Calculated properties

Ta2Mo4C5 (space group P1) was studied in PET-MAD-S 1.6 (machine-learned potential), where its bulk modulus equals 206 GPa.
Cd4FeOTe4 (space group I-4) was studied in PBEsol+DMFT, where its largest lasting moment of a d shell in the paramagnet equals 3.145 μB and its largest instantaneous moment of a d shell equals 3.216 μB.
Within HSE06, Cl substituting for Br in RbKPdBr4 (space group Pmmm) (1 in 16) is found to have a substitution energy of -0.25 eV.
Gallium-site indium (InGa) (site 3 of 7) in Ga7P5Sb2 (space group Cm) (1-in-21 replacement) was studied in HSE06 (remark: doubtful: it includes the strain energy of another functional's geometry), where its substitution energy equals 0.17 eV.
Within AM05, boron-site silicon (SiB) (site 1 of 2) in InAl3B2As6 (space group P1) (1-in-4 replacement) (remark: doubtful) is found to have a net spin moment of the cell of 0.000 μB and a largest spin moment on one atom of 0.000 μB.
A neutral Co vacancy in Hf2FeIr2CoGa2 (space group P-4m2) (32-atom cell) was studied in N12 (remark: doubtful), where its density of states within about 0.4 eV of the Fermi level equals 0.337 states/eV per atom, its spin polarisation near the Fermi level equals 10.09 % and its net spin moment of the cell equals 1.336 μB.
BaCaNi4Ge2 (space group P-6m2) was studied in HSE12s, where its density of states within about 0.2 eV of the Fermi level equals 0.540 states/eV per atom.
Within BEEF-vdW, the (100) surface of BaMg2Sn2 (space group P4/nmm) (4.9 Å film) (remark: doubtful) is found to have a density of states within about 0.2 eV of the Fermi level of 0.448 states/eV per atom.
Within PBEsol, AlIn3N4 (space group Amm2) is found to have a shear modulus (Hill average) of 54.24 GPa, a Young's modulus (Hill average) of 143.7 GPa, an energy of mixing from AlN and InN in the P42/mnm structure of 55.59 meV/atom, a Poisson's ratio (Hill average) of 0.324, a Vickers hardness (empirical estimate) of 8.190 GPa and a longitudinal speed of sound in a polycrystal of 5.883 km/s.
MoTlOI4 (space group C2) was studied in rVV10 (remark: not the ground state), where its shear modulus (Hill average) equals 10.85 GPa, its Young's modulus (Hill average) equals 27.32 GPa, its largest spin moment on one atom equals 0.455 μB and its Poisson's ratio (Hill average) equals 0.259.
Within PET-OMAD-S+D3(BJ) (machine-learned potential), Rb3TaSe3Te (space group Cmc2_1) is found to have a highest zone-centre vibration of the computed cell of 288.9 cm⁻¹.
Within vdW-DF3-opt2, a nanosheet of Hf2TiSe2Te4 (space group C2/m) (1-layer) is found to have a formation energy of -0.85 eV per atom.
Tungsten-site cadmium (Cd_W) in WV2O6 (space group P4_2/mnm) (1-in-4 replacement) was studied in r2SCAN, where its density of states within about 0.4 eV of the Fermi level equals 0.336 states/eV per atom, its spin polarisation near the Fermi level equals 96.74 %, its net spin moment of the cell equals 12 μB and its largest spin moment on one atom equals 1.614 μB.
Within MS-PBEl, Ti2AlN (space group P63/mmc) is found to have a density of states within about 0.2 eV of the Fermi level of 0.437 states/eV per atom.
A (010) thin film of Tl4InI5 (thickness t ≈ 10 Å) was studied in HSE06, where its calculated smallest direct gap equals 2.507 eV.
Within LDA, a neutral selenium vacancy defect (VSe) in Mg2Cd2S3Se (space group R3m) (32-atom host supercell, chemical potentials taken from the elemental phases) (remark: doubtful: it includes the strain energy of another functional's geometry) is found to have a formation energy of 2.97 eV.
Within r²SCAN+D4, a neutral mercury vacancy defect (VHg) in BeHg3Te4 (space group P-43m) (supercell size: 32 atoms) is found to have a calculated widest gap near the Fermi level of 0.583 eV and a calculated gap between filled and empty levels of 0.000 eV.
A (010)-oriented surface of Y3GeTe2 (space group C2/m) (t_film = 19.0 Å) was studied in HSE06, where its density of states within about 0.2 eV of the Fermi level equals 0.333 states/eV per atom.
A (010) thin film of Sc2Ni2Zn (slab thickness of about 8 Å, indexed in the ordered cell, Ni atoms nearest the surface replaced with Ir) was studied in r2SCAN, where its work function equals 3.93 eV.
A neutral Ba vacancy (site 2 of 2) in Ba2SrPbSe4 (space group P2/m) (32-atom cell) was studied in LDA, where its net spin moment of the cell equals 0.003 μB and its largest spin moment on one atom equals 0.000 μB.
A (100)-oriented surface of Zn2Ga2Al3 (space group C2/m) (t_film = 17.1 Å) was studied in PBEsol, where its density of states within about 0.2 eV of the Fermi level equals 0.365 states/eV per atom.
Pd2Ni (space group I4/mmm) was studied in optB88-vdW, where its magnetic moment equals 0.51 μB per atom.
Germanium-site silicon (SiGe) in ScFeGe (space group I4/mmm) (1-in-10 replacement) was studied in r2SCAN (remark: doubtful: it relaxed to a cell whose proportions differ from the given one's by over 8%), where its density of states within about 0.4 eV of the Fermi level equals 0.726 states/eV per atom, its spin polarisation near the Fermi level equals -25.05 %, its net spin moment of the cell equals 23.67 μB and its largest spin moment on one atom equals 2.787 μB.
Within r²SCAN+D3(BJ), a (010)-oriented surface of PdCu5Zn6 (space group Cmmm) (t_film = 11.4 Å) is found to have a density of states within about 0.2 eV of the Fermi level of 0.340 states/eV per atom.
Oxygen-site nitrogen (NO) (next to 1 Sn) in Sr4MnSnO8 (space group P4/mmm) (1-in-16 replacement) was studied in r2SCAN (remark: not the ground state; doubtful), where its spin polarisation near the Fermi level equals 93.53 %.
The (10-11) surface of Na4BaAs2 (space group R-3m) (12.8 Å film) was studied in r2SCAN, where its ionization energy equals 2.08 eV.
A (110)-oriented surface of chalcopyrite CuBSe2 (t_film = 3.7 Å) was studied in WC, where its calculated band gap equals 2.00 eV.
Within PBEsol, a neutral S vacancy (site 3 of 4) in CdZn3S4 (space group Cm) (32-atom cell, from the pure elements) is found to have a formation energy of 3.92 eV.
Oxygen-site chlorine (ClO) in TlSbO3 (space group R-3) (1-in-18 replacement) was studied in r2SCAN, where its lattice constant a equals 5.439 Å, its lattice constant c equals 23.25 Å, its mean distance from the doped site to its 2 nearest neighbours equals 2.787 Å and its change in volume per atom equals 7.584 %.
Within SevenNet-l3i5 (machine-learned potential), Ti4AgZn (space group P4/mmm) is found to have a formation energy of -0.15 eV per atom.
Within PBEsol, palladium-site zinc (ZnPd) in PdNi3GeSi3 (space group R3) (1-in-4 replacement) is found to have a density of states within about 0.4 eV of the Fermi level of 0.425 states/eV per atom.
Zinc-site indium (InZn) in FrZnAs (space group P6_3/mmc) (1-in-8 replacement) was studied in r²SCAN+D4, where its calculated widest gap near the Fermi level equals 0.229 eV and its calculated gap between filled and empty levels equals 0.000 eV.